Calculated properties

When BaSrFe4O8 [Imm2, no. 44] is calculated with r2SCAN+U, the total magnetic moment per atom is 0.00 Bohr magnetons per atom.
We ran r2SCAN on Ca12Be17O29 [F-43m, no. 216] and found that its rigidity modulus is 66.0 GPa, its Young modulus is 166 GPa, its ν is 0.26, its density ρ is 2.68 g/cm^3, its bulk modulus (K) is 113 GPa and its universal anisotropy factor AU is 0.00.
When Hf4CoRu3 [Pmmm, no. 47] is calculated with r2SCAN, the Hf 5d contribution to N(EF) in states per eV per Hf atom is 0.36, the Co 3d contribution to N(EF) in states per eV per Co atom is 0.30 and the Ru 4d contribution to N(EF) in states per eV per Ru atom is 0.17.
We ran r2SCAN+U on Ce3NbO6Cl3 [P63/m, no. 176] (remark: metallic, and in good metals electrons carry most of the heat) and found that its K/G is 1.92, its vl is 5.37 km/s, its transverse sound velocity is 2.97 km/s, its average acoustic velocity is 3.31 km/s, its Debye temperature is 396 K and its amorphous limit of the lattice thermal conductivity is 1.0 W/mK.